## Ra4Hg4As (P-3m1, trigonal)
r2SCAN+D4 results
bulk modulus: 17 GPa

## V3Be2Si (Cmcm, orthorhombic)
DFT-r2SCAN results
bulk modulus: 182 GPa